amorphous SiO$_2$ with a monoclinic HfO$_2$(001) overlayer, O atom (bonded to 1 H at 0.97 Å and 2 Hf at 2.19 Å; bonded to the added H; 0.7 Å into the monoclinic HfO2 from the interface) at an O vacancy with added 2 H (charge +4; 1.6 Å into the monoclinic HfO2 from the interface) in a stack / PBEsol ΔSCF on HSE06 geometries (remark: atoms' shifts narrowly missed their lab check; one small model of the interface; the passivant doesn't stay bonded at the defect) / shift in the oxygen 1s binding energy from its average in the interior of the monoclinic HfO$_2$ in the structure without the defect: 2.72 eV / O 1s core-level shift in the initial-state approximation, referenced to the average over interior sites of defect-free m-HfO$_2$: 1.89 eV / final-state binding-energy shift ΔE$_{final}$ of O 1s w.r.t. the interior average of pristine monoclinic-phase HfO$_2$: 0.83 eV
amorphous In-Ga mixed oxide with a molar In-to-Ga ratio of 1:1, O atom (of those within 4 Å) whose 1s level changes most at an O vacancy holding one H (charge -1; with two electrons trapped on metals) / HSE06 ΔSCF on r2SCAN geometries (remark: not checked against measurements; a learned potential made the glass; without the cell's charged background, about 0.2 eV higher per unit of positive charge; some sites may ionize in a larger cell; most sites are probably less stable than at charge +1) / average O 1s binding energy shift of 10 sites with respect to the O average in the defect-free film: -0.53 eV / shift in O 1s core-electron binding energy (ΔCEBE) from the O average of the film without defects, minimum of 10 sites: -0.97 eV / XPS binding-energy shift of O 1s from the oxygen average in the defect-free film (highest value among 10 sites): 0.01 eV
amorphous InGaZnO$_4$ with a low mass density of 5.24 g cm⁻³, O atom (neighbours Ga at 1.93 Å (which has 4 O), In at 2.20 Å (5 O), In at 2.26 Å (5 O), In at 2.28 Å (5 O); 2.64 Å from the defect) at an O vacancy holding one H (charge -1; as H on metal; the missing O was bonded to 2 In and 1 Ga; nearest metals Ga at 1.8 Å, In at 2.2 Å, In at 2.5 Å, Ga at 3.2 Å and In at 3.5 Å) / LAK ΔSCF on r2SCAN geometries (remark: not checked against measurements; a learned potential made the glass; metals trap two of the electrons, and in HSE06 such forms are almost never as stable as charge +1; includes a lasting rearrangement of the glass; without the cell's charged background, about 0.2 eV higher per unit of positive charge) / O 1s BE shift vs. mean O BE of the defect-free film: 0.48 eV
amorphous In-Zn mixed oxide with a molar In-to-Zn ratio of 1:2, O atom (neighbours In at 2.09 Å (which has 5 O), In at 2.10 Å (6 O), Zn at 2.15 Å (5 O), Zn at 2.15 Å (4 O); 2.5 Å from the defect) at interstitial H (charge -1; as H on metal; nearest metals Zn at 1.7 Å, Zn at 1.7 Å, Zn at 1.8 Å, Zn at 2.8 Å and In at 3.2 Å) / LAK ΔSCF on r2SCAN geometries (remark: not checked against measurements; a learned potential made the glass; it may ionize in a larger cell; usually not the lowest form at this charge; without the cell's charged background, about 0.2 eV higher per unit of positive charge) / O 1s BE shift vs. mean O BE of the defect-free film: -0.51 eV
amorphous In-Ga-Zn oxide (In:Ga:Zn = 3:1:1), O atom (neighbours Ga at 1.85 Å (which has 3 O), Zn at 2.03 Å (5 O), In at 2.26 Å (6 O), In at 2.33 Å (5 O); 2.81 Å from the defect) at an O vacancy holding one H (charge +1; as H on metal; the missing O was bonded to 2 In, 1 Ga and 1 Zn; nearest metals Ga at 1.9 Å, In at 2.4 Å, In at 2.5 Å, Zn at 2.6 Å and In at 3.4 Å) / LAK ΔSCF on r2SCAN geometries (remark: not checked against measurements; a learned potential made the glass; without the cell's charged background, about 0.2 eV higher per unit of positive charge) / O 1s BE shift vs. mean O BE of the defect-free film: 0.13 eV
a-InGaZnO (In:Ga:Zn = 1:3:6), O atom (neighbours Zn at 1.92 Å (which has 4 O), Zn at 2.00 Å (5 O), In at 2.02 Å (4 O); 2.41 Å from the defect) at an O vacancy holding one H (charge -1; as H on metal; the missing O was bonded to 1 Ga and 2 Zn; nearest metals Ga at 1.5 Å, Zn at 1.7 Å, Zn at 1.8 Å, Zn at 2.7 Å and Ga at 3.3 Å) / LAK ΔSCF on r2SCAN geometries (remark: not checked against measurements; a learned potential made the glass; metals trap two of the electrons, and in HSE06 such forms are almost never as stable as charge +1; without the cell's charged background, about 0.2 eV higher per unit of positive charge) / O 1s BE shift vs. mean O BE of the defect-free film: -0.71 eV
1L MoS$_2$ covered by amorphous Al$_2$O$_3$, O atom (bonded to 3 Al at 1.79 to 1.83 Å; 3.0 Å from the defect's centre; 2.3 Å into the amorphous Al2O3 from the interface) at an O dangling bond (backed by one Al) (charge +1; 0.2 Å into the amorphous Al2O3 from the interface) in a stack / HSE06 ΔSCF on HSE06+D3(BJ) geometries (remark: atoms' shifts narrowly missed their lab check; one small model of the interface; atoms move off their sites) / change in the same atom's O 1s binding energy on introducing the defect: -0.16 eV
low-cristobalite SiO$_2$ (101) facet terminated by single silanols at 4.9/nm², O atom (in C9H24HfN3O3; bonded to 2 O) of the adsorbed product of the step O-Hf(NEtMe)3* + O3 → O-Hf(NEtMe)2(NMeCHMe-OOOH)* (earlier: Hf(NEtMe)4 binds at O-H and loses NEtMe as HNEtMe), surface concentration Γ = 0.61 nm⁻² / HSE06 ΔSCF on r2SCAN+rVV10 geometries (remark: not checked against measurements; the product may have lower forms; less sure, as electrons probably drifted into a level that the hole pulls down) / core-level O 1s binding-energy shift (relative to O bonded to 2 O in gaseous O3): -7.13 eV
bare W(110), O atom (in MoO2; bonded to Mo, and to 3 W of the surface; one of 2 alike) of the adsorbed product of the step MoO2Cl* → MoO2* + Cl* (earlier: MoO2Cl2 dissociates at its bond to Cl), coverage 0.88 per nm² / PBEsol ΔSCF on r2SCAN+rVV10 geometries (remark: not checked against measurements; the product may have lower forms) / O 1s XPS chemical shift referenced to O bonded to Mo in the free MoO$_2$Cl$_2$ molecule after addition of the adsorbate-free surface's work function: -2.36 eV
bare monoclinic HfO2(-111), O atom (bonded to C, and to Hf of the surface) of intact adsorbed HCOOH, coverage 0.76 per nm² / r2SCAN ΔSCF on r2SCAN+rVV10 geometries (remark: not checked against measurements; at best metastable, as a reacted form is lower) / ΔBE(O 1s) vs. O bonded to C in HCOOH(g): -2.52 eV / ΔBE_initial(O 1s) vs. O bonded to C in HCOOH(g): -0.33 eV / final-state component ΔE$_{final}$ of the O 1s shift from O bonded to C in HCOOH gas: -2.19 eV
amorphous In-Ga oxide (In:Ga = 1:2), O atom (neighbours Ga at 1.83 Å (which has 4 O), In at 2.07 Å (4 O), In at 2.13 Å (6 O)), defect-free, quenched sample 1 / HSE06 ΔSCF on r2SCAN geometries (remark: not checked against measurements; a learned potential made the glass) / O 1s BE shift vs. mean O BE of the defect-free film: 0.32 eV
amorphous In-Zn mixed oxide with a molar In-to-Zn ratio of 1:3, random atom, free of defects / HSE06 ΔSCF on r2SCAN geometries (remark: not checked against measurements; a learned potential made the glass) / ΔBE(O 1s) vs. the defect-free film's O mean, avg. of the 11 sites bonded to 1 In + 3 Zn: 0.01 eV / average O 1s chemical shift for oxygen bonded to 4 Zn (6 sites, relative to the mean oxygen binding energy in the defect-free film): 0.21 eV / average Zn 2p binding energy shift of 8 sites with respect to the Zn average in the defect-free film: -0.05 eV / shift in Zn 2p core-electron binding energy (ΔCEBE) from the Zn average of the film without defects, minimum of 8 sites: -0.42 eV / XPS binding-energy shift of Zn 2p from the zinc average in the defect-free film (highest value among 8 sites): 0.22 eV / 1σ scatter in ΔE$_B$(Zn 2p) over 8 sites: 0.23 eV